{"formula": "SrZnAs2O7", "sg": "P21/c", "xc": "a fit to the RPA's screening (on r2SCAN's bands)", "screening wave vector [Å⁻¹]": 1.36}
{"formula": "beta-Al2TiO5", "sg": "Cmcm", "xc": "a fit to the RPA's screening (on r2SCAN's bands)", "screening wave vector [Å⁻¹]": 1.41}
{"formula": "Al5O6(BO3)", "sg": "Cmc21", "xc": "a fit to the RPA's screening (on r2SCAN's bands)", "screening wave vector [Å⁻¹]": 1.40}
{"formula": "CaZrTeO6", "sg": "P312", "xc": "a fit to the RPA's screening (on r2SCAN's bands)", "screening wave vector [Å⁻¹]": 1.41}
{"formula": "chalcopyrite BeSnP2", "xc": "a fit to the RPA's screening (on r2SCAN's bands)", "screening wave vector [Å⁻¹]": 1.24}
{"formula": "Pb2WO5", "sg": "C2/m", "xc": "a fit to the RPA's screening (on r2SCAN's bands)", "screening wave vector [Å⁻¹]": 1.27}
{"formula": "ordered Ba0.5Ca0.5O", "sg": "Pnma", "xc": "a fit to the RPA's screening (on r2SCAN's bands)", "screening wave vector [Å⁻¹]": 1.36}
{"formula": "Sr6YSc(BO3)6", "sg": "R-3", "xc": "a fit to the RPA's screening (on r2SCAN's bands)", "screening wave vector [Å⁻¹]": 1.43}
{"formula": "La2MgTiO6", "sg": "P21/c", "xc": "a fit to the RPA's screening (on r2SCAN's bands)", "screening wave vector [Å⁻¹]": 1.45}
{"formula": "CdZn2S3", "sg": "Cmc21", "xc": "a fit to the RPA's screening (on r2SCAN's bands)", "screening wave vector [Å⁻¹]": 1.26}
{"formula": "YZrF7", "sg": "P21", "xc": "a fit to the RPA's screening (on r2SCAN's bands)", "screening wave vector [Å⁻¹]": 1.38}
{"formula": "BiZnO2Cl", "sg": "P21/m", "xc": "a fit to the RPA's screening (on r2SCAN's bands)", "screening wave vector [Å⁻¹]": 1.30}
{"formula": "BaAs2", "sg": "Pc", "xc": "a fit to the RPA's screening (on r2SCAN's bands)", "screening wave vector [Å⁻¹]": 1.17}
{"formula": "Cu2ZrSeS2", "sg": "C2/m", "xc": "a fit to the RPA's screening (on r2SCAN's bands)", "screening wave vector [Å⁻¹]": 1.28}
{"formula": "Tl8S3Cl2", "sg": "C2/m", "xc": "a fit to the RPA's screening (on r2SCAN's bands)", "screening wave vector [Å⁻¹]": 1.14}